amorphous InGaZnO4 of low density (4.75 g/cm³), O atom (bonded to 2 In and 1 Zn; 3.59 Å from the defect) at an O vacancy holding one H (charge -1; as H on metal; the missing O was bonded to 1 In, 1 Ga and 1 Zn; nearest metals Zn at 1.6 Å, Ga at 2.0 Å, In at 2.5 Å, Ga at 3.2 Å and Zn at 3.7 Å) by r²SCAN (remark: not checked against measurements; a learned potential made the glass; metals trap two of the electrons, and in HSE06 such forms are almost never as stable as charge +1; without the cell's charged background, about 0.2 eV higher per unit of positive charge; with the core hole its sign may differ) → initial-state chemical shift of the O 1s binding energy from its mean in the defect-free film -0.55 eV, O 1s BE shift (initial state only, same atom, defective minus pristine) -0.13 eV